{"formula": "ordered W0.5Mo0.5O3", "case": "2D slab, uniaxial ΔL/L_0 = -2% along the in-plane direction orthogonal to a shortest lattice vector", "xc": "HSE06@PBE", "remark": "doubtful", "electron affinity [eV]": 7.40}
{"formula": "tetragonal BaSr2Ti3O9", "sg": "P4/mmm", "case": "under biaxial strain of -1.6% in the (001) plane", "xc": "GGA-PBEsol", "energy relative to the unstrained cell [meV/atom]": 7.981, "mean in-plane stress, positive in tension [GPa]": -6.672}
{"formula": "orthorhombic Co2Ni2SnSi7", "sg": "Fmm2", "xc": "PET-OMat-S (machine-learned potential)", "remark": "without LO-TO splitting", "highest zone-center phonon [cm⁻¹]": 390}
{"formula": "tetragonal cesium superoxide", "case": "under biaxial strain of -2% in the (001) plane", "xc": "r²SCAN", "theoretical band gap [eV]": 0.00}
{"formula": "CsCl-type SiRu", "sg": "Pm-3m", "case": "-1.6% biaxial strain in the (001) plane", "xc": "PET-OMat-S (machine-learned potential)", "lowest optical phonon at the zone centre (negative if imaginary) [cm⁻¹]": 249.1}
{"formula": "Pb4S3Se", "sg": "P2/c", "xc": "RPBE", "remark": "doubtful", "electron effective mass [electron masses]": 0.15}
{"formula": "monoclinic CuCrV3O10", "sg": "C2/m", "xc": "r²SCAN", "magnetic moment [μB per atom]": 0.13}
{"formula": "Mo2Se3Te", "sg": "P3m1", "case": "+0.75% biaxial strain in the (0001) plane", "xc": "LDA (VWN)", "hole mass (harmonic mean over directions) [m_e]": 1.091}